Simulation summary

## CoCuMo6 [Pm-3]
PBEsol results
theoretical band-gap energy: 0.0 eV

## CuAu-ordered GaSb0.5As0.5 [P-4m2], +0.75% biaxial strain in the (100) plane
PET-OMAD-S+D3(BJ) (machine-learned potential) results
lowest optical phonon frequency at Γ (imaginary shown as negative): 65.65 cm⁻¹